[r2SCAN ΔSCF on r2SCAN+rVV10 geometries] bare Ti(0001) surface, surface Ti atom (bonded to 9 Ti, and to F, O and 2 C of the adsorbate; 0.1 Å above the adsorbate-free surface's top heavy atom) beside reacted hexafluoroacetylacetone (enol) (split into C5HF4O2 (on Ti), 2 × F (on Ti) and H (on Ti)), surface concentration Γ = 0.84 nm⁻² (remark: its lab check passed, but had no case like this; other products may be lower): BE(Ti 2p3/2) relative to the Fermi edge with single-line experimental calibration = 454.01 eV, ΔEB(Ti 2p3/2) relative to the substrate line = 0.29 eV, initial-state component of the Ti 2p3/2 binding energy shift with respect to the substrate line = 0.47 eV, final-state (screening) contribution to the Ti 2p3/2 binding energy shift from the substrate line = -0.18 eV
[DD-RSH-CAM] Al2SbAs (P-4m2, no. 115), H replacing Sb (HSb), alloy with an ordered atomic arrangement: nearest-neighbour H–Al distance, charge state +2 = 1.87 Å, displacement of H from the lattice site in charge state +2 = 1.22 Å, nearest-neighbour H–Al distance, charge state 0 = 1.85 Å, displacement of H from the lattice site in charge state 0 = 1.41 Å
[HSE06 on r2SCAN geometries] amorphous Ga-Zn oxide (Ga:Zn = 2:1), Ga atom (bonded to 5 O at 1.83 to 2.13 Å), defect-free, quenched sample 7 (remark: such values missed their lab check; a learned potential made the glass): ⁷¹Ga quadrupolar coupling constant C_Q = 25.7 MHz
[transition-state theory on rev-vdW-DF2//r2SCAN+rVV10] otherwise H-covered 3C-SiC(001)-2×1, reaction H(g) + CH3* → CH2* + H2(g) (abstraction by a radical) at a surface Si atom, a neighbouring Si bears H, 1.52 nm² cell (remark: r2SCAN+rVV10 missed its lab check on barriers; a lower path may exist; the surface has already gained unpaired spins): log₁₀ of the first-order rate constant for reaction from the adsorbed state, in s⁻¹, at 1100 °C = 11.9, log₁₀ of the first-order rate constant for reaction from the adsorbed state, in s⁻¹, at 1350 °C = 12.3, log₁₀ of the first-order rate constant for reaction from the adsorbed state, in s⁻¹, at 1600 °C = 12.6
[r2SCAN+rVV10] hydroxylated monoclinic HfO2(-111), with 2.3 terminal OH and 2.3 bridging OH per nm², etch step HF(g) → F (on 1 Hf) + H (on 1 O), with the surface's H-O formed, and O-H parted (HF splitting its H-F bond, starting over Hf and O), 1.31 nm² cell: ZPE correction to the reaction energy (separated reactants → product) = 0.13 eV
[transition-state theory on r2SCAN+rVV10] amorphous Sc2O3, one Ar atom, at one cell's bottleneck, centred 1.19 Å from the nearest atom of the undisturbed glass, closest contact Ar to Sc 2.52 Å (remark: not checked against measurements; a learned potential made the glass; bonds of the glass change; what the saddle joins is unconfirmed; a lower path may be missing; the top is approximate, as no saddle converged; uncertain by an order of magnitude or more; a real film may be far more permeable): log10 P at 25 °C for that cell (dilute-gas permeability P in mol/(m·s·Pa)) = -100.2, log10 P at 200 °C for that cell (dilute-gas permeability P in mol/(m·s·Pa)) = -68.4, log10 P at 400 °C for that cell (dilute-gas permeability P in mol/(m·s·Pa)) = -52.4
[RPBE//rev-vdW-DF2] the reaction HCOOH* → CHOH* + O* on Rh(111) precovered with 1.9 acac per nm², 1.57 nm² cell, acac: acetylacetonate (remark: the barrier may be too high, as the path starts above the reactants' lowest state): energy barrier for the surface reaction from the adsorbed initial state = 1.43 eV, Ea,rev (from separately adsorbed products) = 0.85 eV, energy of the activated complex relative to the reactant in the gas phase = 1.50 eV
[HSE06] one N atom replacing one O atom in amorphous In-Ga oxide (In:Ga atomic ratio 1:5), on a threefold O site with Ga neighbors at 1.84, 1.85 and 2.14 Å in the pristine host, Fermi energy at the conduction band edge, with respect to ½N2 and ½O2 (remark: a learned potential made the glass; not checked against measurements, and a related check on crystals missed; one site in one model): E_f (q = +1) = 5.42 eV, E_f (q = -1) = 3.72 eV
[ωB97X-D3(BJ)] the transition state of the gas-phase ligand exchange Ta((CH3)3CN)(N(CH3)2)3 + SiH(CH3)3 → TaH((CH3)3CN)(N(CH3)2)2 + Si(CH3)3(N(CH3)2), singlet path: r(Ta–N) for the bond being broken = 2.13 Å, breaking-bond Ta-N MBO = 0.66, r(Si–H) for the bond being broken = 1.60 Å, breaking-bond Si-H MBO = 0.55, forming Ta–H bond length = 1.96 Å, Ta–H Mayer bond order (forming bond) = 0.35
[r2SCAN+rVV10] a Si dangling bond (backed by two Si and one O) near the interface of HfSiO4 on Si(001), 0.7 Å into the Si from interface 1, the upper (001) face of Si against HfSiO4, total charge 0, reaction: Si-H + HCl → Si-Cl + H2 (remark: one path at one site in one model; not checked against measurements): IS energy vs. isolated neutral passivated site + HCl(g) = 0.66 eV, energy of the activated complex (ref. charge-neutral passivated site alone and free HCl) = 1.37 eV, reaction energy at infinite separation of reactants and products = -0.71 eV
[r2SCAN + T-matrix and Boltzmann transport] wurtzite GaN (P63mc), Nb on Ga's site, charge +1, 1 unpaired electron, no free-carrier scattering, 1e20 defects/cm³, averaged over directions (remark: this method missed its lab check on dopants that give free carriers; the defect's scattering is probably a little low; leaves out scattering by the defect's spin or reorientation): reduction in lattice thermal conductivity at 300 K = 57 %, 300 K thermal resistivity rise due to defects = 5.5 m K/kW
[RPBE//r2SCAN+rVV10] Ge(111), with one H on each top Ge atom, after replacing 0.8 H per nm² by Cl, 1.25 nm² cell (remark: r2SCAN+rVV10 missed its lab check on level shifts): E_vac(modified) − E_vac(unmodified), each relative to the potential deep in the slab = 0.30 eV
[r2SCAN+rVV10] adsorbed Co monomer on S-modified Cu(100) (¼ ML S) (remark: the added element's arrangement is assumed): nearest-neighbor S distance at the lowest-energy site = 2.25 Å, perpendicular height over the clean surface's highest atom, in the most favorable site = 0.33 Å, Bader charge at the lowest-energy site = 0.56 e, adatom local spin magnetic moment, magnitude, by Hirshfeld analysis at the energetically most favorable site = 1.92 Bohr magnetons
[PBEsol on r2SCAN geometries] NiSi2 (Fm-3m, no. 225), In replacing Ni (InNi), rich limits from the elemental reference phases or the onset of spontaneous vacancy formation, neglecting secondary compound phases (remark: not checked against measurements): solution energy of In under Ni-rich conditions, relative to bulk In = 5.28 eV, solution energy of In under Si-rich conditions, relative to bulk In = 3.93 eV
[r2SCAN+rVV10] layered hexagonal phase of GaN containing beryllium at 12.5% and germanium at 12.5% of the cation sites, constrained to stay flat, σ = 0, single SQS configuration, Ga36Be6Ge6N48: mean net Bader charge of Ga = 1.70 e, mean net Bader charge of Ge = 2.11 e, mean net Bader charge of Be = 1.74 e, mean net Bader charge of N = -1.75 e
[r2SCAN+rVV10] bare Pt(111), reaction Br* + H* → HBr (ligand's removal by adsorbed hydrogen; following HBr → Br* + H*), 1.07 nm² cell (remark: not checked against measurements; its electronic state is in doubt): reaction energy with products at infinite separation = 1.81 eV
[r²SCAN] an extra Zn atom in amorphous Ru37Ta37N26, relaxed from the largest voids, mean over sites (remark: not checked against measurements; a learned potential made the glass): formation energy in the Zn-rich limit (bulk Zn reference) = 1.17 eV
[r²SCAN] non-crystalline Ga-Zn oxide of metal composition Ga:Zn = 1:2, O atom (bonded to 1 Ga and 3 Zn; 3.35 Å from the defect) at interstitial H (charge -1; as a hydroxyl; nearest metals Zn at 2.4 Å, Zn at 2.4 Å, Zn at 2.4 Å, Zn at 2.7 Å and Ga at 2.9 Å) (remark: not checked against measurements; a learned potential made the glass; it may ionize in a larger cell; metals trap two of the electrons, and in HSE06 such forms are almost never as stable as charge +1; includes a lasting rearrangement of the glass; without the cell's charged background, about 0.2 eV higher per unit of positive charge; with the core hole its sign may differ): O 1s BE shift (initial state only) vs. mean O BE of the defect-free film = -0.32 eV, initial-state chemical shift of the O 1s XPS binding energy from the same atom's defect-free value = 0.02 eV
[r²SCAN] amorphous In-Ga oxide (In:Ga = 1:2), In atom (bonded to 5 O and 1 H; to 7 O without the defect; 2.25 Å from the defect) at interstitial H (charge -1; as H on metal; nearest metals In at 1.7 Å, In at 2.3 Å, Ga at 3.0 Å, In at 3.1 Å and Ga at 3.1 Å) (remark: such values missed their lab check, which had only other elements; a learned potential made the glass; usually not the lowest form at this charge): ¹¹⁵In quadrupolar coupling constant C_Q = -255 MHz, asymmetry parameter η of the electric field gradient tensor = 0.54
[r2SCAN molecular dynamics] reconstructed a-SiO2 surface with F, one impact of a neutral 5 eV Cl atom, incidence: normal, impact parameters: 0.56 Å (F, 1.4 Å deep) and 0.92 Å (Si, 2.3 Å deep), slab temperature: 0 K, depth origin: topmost host atom, positive downward (remark: the total energy wasn't well conserved; one trajectory, not a mean; a learned potential made the glass): change in potential energy ΔU at t = 124.2 fs = 3.34 eV, change in potential energy ΔU at t = 166.2 fs = 3.06 eV, change in potential energy ΔU at t = 250.2 fs = 2.30 eV, change in potential energy ΔU at t = 280.2 fs = 1.44 eV, change in potential energy ΔU at t = 304.2 fs = 1.35 eV, change in potential energy ΔU at t = 352.2 fs = 1.27 eV
[LC-ωPBE-D3(BJ)/SMD//B3LYP-D4] the aqueous cleavage of the Ge-O bond of Ge(SiH3)3-OH (a cluster model of SiGe) by HCl, 3 further explicit waters, etchant at 1 mol/L, its parts already together, associative path (remark: this method missed its lab check; the change with temperature is unreliable): common logarithm of the transition-state theory (TST) rate per bond per second with 1 molar pre-associated etchant at 80 °C = 7.9
[HSE06] Al7BN8 (Cm, no. 8), Ni replacing B (NiB), alloy with an ordered atomic arrangement: nearest-neighbour Ni–N distance, charge state 0 = 1.94 Å, displacement of Ni from the lattice site in charge state 0 = 0.07 Å, nearest-neighbour Ni–N distance, charge state -1 = 2.03 Å, displacement of Ni from the lattice site in charge state -1 = 0.12 Å, nearest-neighbour Ni–N distance, charge state -2 = 2.06 Å, displacement of Ni from the lattice site in charge state -2 = 0.27 Å
[ωB97X-D3(BJ)] gas-phase reaction InF3 + CH3SH → In(CH3S)F2 + HF: r(In–S) for the bond formed in the first product = 2.32 Å, first-product Mayer bond order for the newly created In–S bond = 1.18, Hirshfeld atomic charge of indium in product 1 = 0.77 e, length of the newly formed H–F bond in the second product = 0.93 Å, Mayer's bond order for the new hydrogen-fluorine bond in the second-listed product = 0.97
[PBE0-D3(BJ)//ωB97X-D3(BJ)] intermediate of the gas-phase protolysis PtCl2(CO)2 + CH3C(O)OH → Pt(CH3C(O)O)Cl(CO)2 + HCl, singlet electronic state, H still bonded to O and Pt newly bonded to O, no other reacting bonds present (remark: not checked against measurements): 298 K enthalpy referenced to the isolated reactants = 20.9 kJ/mol